| compound | space group | case | functional | remark | HSE06 hydrogen interstitial migration energy for three-dimensional diffusion [eV] |
|---|---|---|---|---|---|
| scheelite-type YAsO4 | I41/a | - | a search for hops corrected in HSE06 (with a learned potential, which alone relaxed some or all structures) | - | 0.493 |
| NdAlGe₂O₇ | P2₁/c | - | HSE06 (on a learned potential's structures, which DFT didn't relax again where its forces were small, with any size correction from that potential's own relaxations, and in HSE06's lattice) | - | 0.939 |
| alpha-CaZn₂(PO₄)₂ | - | - | HSE06 (on a learned potential's structures, which DFT didn't relax again where its forces were small, with any size correction from that potential's own relaxations, and in HSE06's lattice) | - | 0.862 |
| scheelite-type HfGeO₄ | - | - | a search for hops corrected in HSE06 (with a learned potential, which alone relaxed some or all structures) | - | 0.534 |
| M'-LuTaO₄ | P2/c | ion: H, by: interstitial, directions: 3 | a search for hops corrected in HSE06 (with a learned potential, which alone relaxed some or all structures) | - | 0.633 |
| brannerite-type MgV₂O₆ | - | - | a search for hops corrected in HSE06 (with a learned potential, which alone relaxed some or all structures) | - | 0.916 |
| Ba3SiO5 | I4/mcm | ion: H, by: interstitial, directions: 3 | a search for hops corrected in HSE06 (with a learned potential, which alone relaxed some or all structures) | - | 1.081 |
| K₂Ca₆Si₄O₁₅ | P2/c | - | a search for hops corrected in HSE06 (with a learned potential, which alone relaxed some or all structures) | here with no correction for the supercell's size | 1.708 |
| orthorhombic perovskite GdGaO₃ | - | - | a search for hops corrected in HSE06 (with a learned potential, which alone relaxed some or all structures) | - | 0.565 |
| wolframite-type MnMoO4 | P2/c | - | a search for hops corrected in HSE06 (with a learned potential, which alone relaxed some or all structures) | here with no correction for the supercell's size | 0.933 |
| Ba3GeO5 | I4/mcm | - | HSE06 (on a learned potential's structures, which DFT didn't relax again where its forces were small, with any size correction from that potential's own relaxations, and in HSE06's lattice) | here with no correction for the supercell's size | 1.238 |
| GdMn₂O₅ | Pbam | - | a search for hops corrected in HSE06 (with a learned potential, which alone relaxed some or all structures) | - | 1.025 |
| AlVO₃ | R3̄ | - | HSE06 (on a learned potential's structures, which DFT didn't relax again where its forces were small, with any size correction from that potential's own relaxations, and in HSE06's lattice) | - | 0.727 |
| α-FeSO₄ | - | - | a search for hops corrected in HSE06 (with a learned potential, which alone relaxed some or all structures) | - | 0.879 |
| TiSnO₄ | Cmmm | ion: H, by: interstitial, directions: 3 | HSE06 (on a learned potential's structures, which DFT didn't relax again where its forces were small, with any size correction from that potential's own relaxations, and in HSE06's lattice) | - | 1.62 |
| Sr2GaTaO6 | I4/m | - | HSE06 (on a learned potential's structures, which DFT didn't relax again where its forces were small, with any size correction from that potential's own relaxations, and in HSE06's lattice) | - | 0.695 |